Task: estimate the PBEsol + Landauer transport result for interstitial O at the asymmetric 52.2° grain boundary (3 -4 0)/(2 -11 10) (Σ75) in bcc W (site ranked 83 of 117 from the most stable by a learned potential, 0.66 solute atoms per nm²) (remark: the same calculation in r2SCAN missed its lab check on pure metals' clean boundaries).
Answer: change in specific resistance relative to the clean grain boundary 0.051 fΩ m², RA product 1.53 fΩ m², mean electron reflection probability for incidence from the (3 -4 0) grain 57.4 %, mean electron reflection probability for incidence from the (2 -11 10) grain 58.0 % and conductance per area from the Landauer formula 0.3777 ×10¹⁵ S/m²

Q: What does harmonic transition-state theory on rev-vdW-DF2 give for the reaction Al(acac)(CH3)2* → Al(CH3)2* + acac* on Rh(211) (acac: acetylacetonate) (remark: this method missed its lab check on barriers; only an estimate, as no saddle converged)?
A: The log10 of the rate constant of the forward reaction in s⁻¹ at 200 °C is 4.9, the log10 of the rate constant of the forward reaction in s⁻¹ at 300 °C is 6.1, the log10 of the rate constant of the forward reaction in s⁻¹ at 400 °C is 7.0, the lg(k_rev/s⁻¹) at 300 °C, site-normalised, unit coverages is 4.8 and the log10 of the fraction of gas-phase collisions with the surface that lead to reaction at 300 °C is 0.0.

Q: What does r2SCAN ΔSCF give for a random atom in amorphous InZnO_x (In/Zn = 1/5) (defect-free) (remark: not checked against measurements; a learned potential made the glass)?
A: The site-averaged In 3d CLS (4 sites, site BE minus mean In BE in the defect-free film) is -0.29 eV, the ΔBE(In 3d) relative to the In mean in the defect-free film (min of 4 sites) is -0.56 eV, the Eb(In 3d, highest of 4 sites) − Eb(In 3d, defect-free film mean) is -0.14 eV, the 1σ spread of the In 3d core-level binding-energy shift over 4 sites is 0.19 eV, the site-averaged O 1s CLS (16 sites, site BE minus mean O BE in the defect-free film) is 0.02 eV and the ΔBE(O 1s) relative to the O mean in the defect-free film (min of 16 sites) is -0.52 eV.

Q: What does ωB97M-V//ωB97X-D3(BJ) give for gaseous GaCl(Me-amd) (name: chloro(N,N'-dimethylacetamidinato)gallium) (remark: not checked against measurements)?
A: The adiabatic ionization energy is 6.02 eV.

Task: estimate the DFT-r2SCAN result for a free-standing [010] nanowire (d = 1.65 nm) of nickel monosilicide (Pnma) (60 atoms per repeat, as Ni30Si30) (remark: this method missed its lab check on elements' work functions; partly reconstructed from the ideal cut).
Answer: WF 4.62 eV

Q: What does ωB97M-V/SMD//B3LYP-D4 with no outer waters give for Cd(C3H4N2)(H2O)5²⁺ (aq) (octahedral, singlet, ligand bound by 1 ring N, protonated at ring N; ligand, in any protonation state: pyrazole)?
A: The IAO charge on Cd is 1.58 e, the intrinsic atomic orbital charge on the pyrazole ligand is 0.10 e, the average intrinsic atomic orbital (IAO) charge per coordinated water molecule is 0.06 e and the max q_IAO(H) is 0.433 e.

Q: What does r2SCAN on r2SCAN+rVV10 geometries give for a C atom (in a molecule with no bond to the surface; bonded to 2 H and 2 C; C-C 1.52 to 1.53 Å) of intact adsorbed BuPO3H2 on silanol-terminated SiO2 (α-cristobalite, (101) face) with 4.9 single ≡Si–OH sites per nm² (coverage 0.61 per nm²)?
A: The ground-state Bader charge of C is 0.03 e, the Bader charge of C with the core hole (hole charge included) is -1.10 e and the screening electrons gained by the adsorbate with the core hole (Bader count, which overstates charge transfer) is 0.04.

Q: What does DFT-r2SCAN give for the Σ3 (0001) twin boundary in corundum Al2O3 (remark: not checked against measurements)?
A: The work of separation is 3.02 J/m².